Formula, System, Method, Remark, E_seg vs. substitutional solute in bulk WSi₂ (E_seg < 0: segregation favored) [eV]
Mg-for-Si substitution at the (211) twin boundary in C11b WSi₂, "solute at the Si site with the most free volume, 1 atom per 0.85 nm²", r2SCAN meta-GGA, not checked against measurements, -1.20